Calculated properties

Compound & Symmetry & Functional & Result \\
\hline
CsHg2Np3Cl12 & C2/m & r2SCAN+U & electric field gradient V_zz at Cs 3.55 ×10²¹ V/m²; cesium electric field gradient (EFG) asymmetry parameter 0.05; magnitude of C_Q(Cs) 0.294 MHz; highest-frequency Cs NQR line 0.063 MHz \\
CoO₉P₃ & P2₁2₁2₁ & r2SCAN+U & electric field gradient V_zz at Co 18.9 ×10²¹ V/m²; cobalt electric field gradient (EFG) asymmetry parameter 0.21; magnitude of C_Q(Co) 192 MHz; highest-frequency Co NQR line 40.9 MHz \\
MnBr₂·2H₂O & C2/m & r2SCAN+U+rVV10 & electric field gradient V_zz at Br -8.13 ×10²¹ V/m²; bromine electric field gradient (EFG) asymmetry parameter 0.88; magnitude of C_Q(Br) 60.7 MHz; highest-frequency Br NQR line 34.0 MHz \\
Ca₂O₁₀Si₂TiZr & P-1 & DFT-r2SCAN & electric field gradient V_zz at Si -1.31 ×10²¹ V/m²; silicon electric field gradient (EFG) asymmetry parameter 0.87 \\